First-principles data

Q: What does rev-vdW-DF2 give for GeBi2Sb2Te7 in P-3m1, trigonal (-3% strain applied along the [11-20] axis)?
A: The mean transverse strain is 0.992 %.

Task: estimate the PET-MAD-S 1.6 (machine-learned potential) result for ordered Hf0.5Zr0.5O2 in P-4m2, tetragonal (+3.6% strain applied along the [001] axis).
Answer: energy relative to the unstrained cell 11.99 meV/atom and uniaxial stress, positive in tension 8.908 GPa